Within ωB97X-D3(BJ), the gas-phase addition pathway from RuO4 + HF to RuO3(OH)F (remark: a species has a lower, rearranged form) is found to have a ΔS of reaction at 1 bar and 298 K of -123.1 J/(mol K) and a zero-point energy difference (products minus reactants) of 11.6 kJ mol⁻¹.
Within LAK on r²SCAN geometries, the O atom (of those within 4 Å) whose 1s level changes most at an O vacancy holding one H (charge +1) in a-In–Ga–Zn–O with cation ratio In:Ga:Zn = 3:1:1 (remark: such values missed their lab check; a learned potential made the glass; some sites include a lasting rearrangement of the glass) is found to have an average absolute ¹⁷O quadrupole coupling constant C_Q for 24 sites of 3.09 MHz, a minimum absolute nuclear quadrupole coupling constant C_Q of oxygen-17 among 24 sites of 1.15 MHz, a max abs(C_Q) of ¹⁷O over 24 sites of 5.03 MHz, a 1σ spread in the magnitude of C_Q(¹⁷O) across 24 sites of 1.17 MHz, a mean absolute ¹⁷O NQCC (C_Q) for the 5 sites with a first coordination shell of 2 In and 2 Zn of 2.92 MHz and a site-averaged ¹⁷O quadrupolar coupling magnitude abs(C_Q) over 3 sites bonded to 3 In of 4.03 MHz.
heavily Bi-doped Si3Ge (P-4m2) with 3.12% substitution on the Ge sublattice (3.8×10²⁰ cm⁻³) (atomically ordered alloy, neutral dopants on a regular lattice, r2SCAN cell of the dopant-free crystal, SOC off) was studied in r2SCAN meta-GGA (remark: the same calculation in HSE06 missed its lab check), where its rigid-band optical mass m*_opt along c of the undoped crystal at matched electron density equals 0.362 m0 and its basal-plane (⊥ c) electron conductivity mass of the pristine host under equivalent rigid-band n-type doping equals 0.479 m0.
the reaction Ni(iPr-dad)2* → Ni(CH3CH(CH3)NCHCHNC(CH3)CH3)(iPr-dad)* + H* on Ni/Si-terminated NiSi(111) precovered with 2.6 Si per nm² (1.54 nm² cell, iPr-dad: 1,4-diisopropyl-1,4-diazabutadiene) was studied in optB88-vdW//rev-vdW-DF2 (remark: the same calculation in rev-vdW-DF2 missed its lab check on clean surfaces' barriers; DFT didn't follow the whole path), where its activation energy (Ea) relative to the adsorbed reactant state equals 0.59 eV and its transition-state level on the energy profile, with the gas-phase reactant as zero equals -1.48 eV.
The (C_Si–S_O) defect complex in α-quartz SiO2 in P3221 (energetically preferred configuration in each charge state) was studied in DD-r²SCAN (remark: not checked against measurements), where its defect relaxation volume in charge state +1 at EF = E_VBM equals -1.0 Å^3 and its defect relaxation volume in charge state +1 at EF = E_CBM equals 19.6 Å^3.
the solution-phase equilibrium [As(C3H2O4)(OH)4]⁻ ⇌ [AsO2(C3H2O4)(OH)]²⁻ + H2O + H⁺ in water (ligand, in any protonation state: malonate) was studied in ωB97M-V/SMD//B3LYP-D4 with 12 explicit outer waters plus a DLPNO-CCSD(T) correction found without them (remark: the same calculation in ωB97M-V/SMD missed its lab check; the method's mean absolute error on like measurements is 1.9 log units), where its negative base-10 logarithm of the acid dissociation constant at 25 °C equals 4.1.
Hf(NMe2)4 adsorbed on hydroxylated monoclinic ZrO2(-111), with 2.3 terminal OH, 2.3 bridging OH and 2.3 H2O per nm² (coverage 0.75 per nm², reacted: HfC8H25N4 (with H from the surface, on O and Zr)) was studied in r²SCAN+rVV10 (remark: not checked against measurements; other products may be lower), where its reactive adsorption energy from the gas (negative if exothermic) equals -3.31 eV.
a bilayer of HfSSe (S-Hf-Se from the bottom) on ZrS2 in AbC AcB stacking (sites lettered from the bottom, anions in capitals, strained to a common lattice) was studied in HSE06-D3(BJ) on r²SCAN+rVV10 geometries (remark: not checked against measurements), where its potential step ΔV (upper minus lower vacuum) equals -15.1 mV.
a Ge vacancy near the interface of GeO2 on Ge(001) (3.5 Å into the Ge from interface 1, at a site bonded to 4 Ge) was studied in r2SCAN meta-GGA (remark: one site in one model; a nearby site is lower; a lower state of another sort isn't counted; not converged with the cell's size; the same calculation in HSE06 missed its lab check), where its U_eff (q = 0) equals 0.24 eV, its U_eff (q = -1) equals 0.30 eV and its U_eff (q = -2) equals 0.51 eV.
The (N_O–H_i) defect complex in α-quartz GeO2 in P3121 (C1 geometry, q = 0) was studied in PBEsol at r²SCAN's lattice, where its H···O distance from the defect H atom to the nearest acceptor it points toward equals 2.159 Å and its nitrogen–hydrogen bond distance in the defect center equals 1.036 Å.
Within DFT (PBEsol), amorphous Ru72Al18N10 (melt-quenched) (remark: a learned potential made the glass) is found to have a smallest distance between two nitrogen atoms of 2.50 Å, a closest N···Al contact of 1.84 Å, a closest N···Ru contact of 1.85 Å, a smallest distance between two aluminum atoms of 2.59 Å, a closest Al···Ru contact of 2.37 Å and a smallest distance between two ruthenium atoms of 2.35 Å.
Within HSE06 hybrid DFT, the (As_N–P_N) defect complex in hexagonal GaN (energetically preferred configuration in each charge state) (remark: not checked against measurements) is found to have a lowest principal elastic dipole moment at charge +1 and EF = Ev (positive sign: defect expands the lattice) of 29.3 eV, a P2 (principal elastic dipole components ordered P1 ≤ P2 ≤ P3, positive = expansive), q = +1, EF = E_VBM of 42.3 eV and a highest principal component of the elastic dipole tensor, P_max (charge state +1, Fermi level at the valence band maximum, positive for expansion of the host) of 42.7 eV.
Within r²SCAN+rVV10, a 3-atom In cluster on the β-Si3N4(10-10) surface terminated by 4.5 NH2 and 4.5 NH per nm² (most stable structure located, not reacted with the substrate) (remark: this method missed its lab check; the flat form isn't level) is found to have an Eb = [n E_adatom/slab − E_cluster/slab − (n − 1) E_slab]/n of 0.67 eV and an E_bind per atom, free-atom reference (positive = stable) of 1.56 eV.
Within HSE06 on r²SCAN geometries, an O atom (bonded to 1 In and 3 Zn; 3.09 Å from the defect) at an O vacancy holding two H (charge 0; as two H on metals; the missing O was bonded to 2 In and 2 Zn; nearest metals Zn at 1.9 Å, In at 2.4 Å, Zn at 2.6 Å, In at 2.8 Å and Zn at 3.0 Å) in a-In-Zn-O (cation ratio In:Zn = 1:2) (remark: such values missed their lab check; a learned potential made the glass) is found to have a ¹⁷O quadrupolar coupling constant C_Q of -1.18 MHz.
Cl impurity at the Sigma 3 (112) symmetric tilt boundary about [1-10] in bcc W (lowest-energy site, one solute atom per 0.74 nm²) was studied in r2SCAN meta-GGA, where its distance between the chlorine solute and its closest tungsten neighbor equals 2.38 Å, its Bader charge on the Cl solute atom equals -0.79 e and its chlorine solute atomic volume from Voronoi analysis equals 16.3 Å^3.
Within r²SCAN+rVV10, free-standing monolayer h-BN with a 21.8° tilt boundary of pentagons and heptagons, with N-N bonds (96-atom sheet supercell) is found to have a net magnetic moment of 0.00 μB, a radius of the widest straight channel through the sheet (to the nuclei) of 1.57 Å and an out-of-plane buckling of 2.19 Å.